{"compound": "CaAg", "space_group": "Cmcm", "method": "PBE", "density of states within about 0.2 eV of the Fermi level [states/eV per atom]": 0.596, "mean Fermi velocity [10⁵ m/s]": 5.386}
{"compound": "Cd₂TeSe", "space_group": "P4̄m2", "method": "PBEsol", "energy of mixing from CdTe and CdSe in the F-43m structure [meV/atom]": 13.54}
{"compound": "HfSTe", "space_group": "P6̄m2", "system": "neutral Te monovacancy (V_Te), 24 atoms per supercell", "method": "PBE+D3(BJ)", "mean outward shift of the defect site's first shell of neighbours [Å]": 0.266, "largest shift of a host atom [Å]": 0.468}
{"compound": "Fe2Ni3Zn", "space_group": "P4/mmm", "method": "PET-OMat-S (machine-learned potential)", "shear modulus (Hill average) [GPa]": 74.88, "Young's modulus (Hill average) [GPa]": 195.2, "elastic constant C11 [GPa]": 282.9, "elastic constant C12 [GPa]": 60.18, "elastic constant C13 [GPa]": 142.6, "elastic constant C33 [GPa]": 236.6}
{"compound": "NiAs-type ScTe", "space_group": "P63/mmc", "system": "under +1% of biaxial strain in the (0001) plane", "method": "LDA", "density of states within about 0.4 eV of the Fermi level [states/eV per atom]": 0.759}
{"compound": "W3MoSi8", "space_group": "Cmmm", "system": "(010) surface, 11.8 Å film", "method": "PBE", "work function [eV]": 4.5}
{"compound": "sodium thioarsenate (001)", "space_group": "I4̄3m", "system": "10.5 Å thick layer", "method": "LDA", "remark": "doubtful: it includes the strain energy of another functional's geometry", "surface energy [J/m²]": 0.5}
{"compound": "Ti₄VCrC₄", "space_group": "C2/m", "system": "neutral C monovacancy (v_C) (next to 1 Cr, 3 Ti and 2 V), 30 atoms per supercell, pure elements as reference", "method": "LDA", "formation energy [eV]": 1.9}
{"compound": "TaNbN₂ (100)", "space_group": "Imm2", "system": "8.8 Å thick layer", "method": "PBEsol", "density of states within about 0.2 eV of the Fermi level [states/eV per atom]": 0.484}
{"compound": "CaZn₂Sb₂ (101̄1)", "space_group": "P3̄m1", "system": "10.4 Å thick layer", "method": "SevenNet-0 (machine-learned potential)", "surface energy [J/m²]": 0.3}
{"compound": "Sc₂GaN₃", "space_group": "P3̄m1", "system": "neutral Li interstitial (Liᵢ), 24-atom supercell under -0.5% (0001) biaxial strain ({111} of the parent cubic lattice)", "method": "WC", "computed widest gap near the Fermi level [eV]": 0.778, "computed gap between filled and empty levels [eV]": 0.000}
{"compound": "InScO₃ (112̄0)", "space_group": "R3c", "system": "8.2 Å thick layer", "method": "r2SCAN", "electron affinity [eV]": 4.2}
{"compound": "ZrNbC₂ (112̄0)", "space_group": "R3̄m", "system": "8.1 Å thick layer", "method": "PBE", "surface energy [J/m²]": 3.1}
{"compound": "MgZnO₂ (110)", "space_group": "P4/mmm", "system": "10.5 Å thick layer", "method": "HSE06@PBE", "ionization potential [eV]": 5.8}
{"compound": "Al₂BAs₃", "space_group": "P3m1", "system": "neutral As-on-Al antisite (As_Al) (site 2 of 2), 24 atoms per supercell, pure elements as reference", "method": "PBE", "formation energy [eV]": 2.2}
{"compound": "Ir2PdCuB2", "space_group": "Cc", "method": "PET-MAD-S 1.6 (machine-learned potential)", "formation energy [eV per atom]": -0.3}